Mo4Se3 in No. 166 / PBEsol+DMFT / maximum PM-phase persistent d-shell moment: 0.137 μB / largest instantaneous d-shell magnetic moment: 1.775 μB / quasiparticle mass enhancement factor m*/mb: 1.131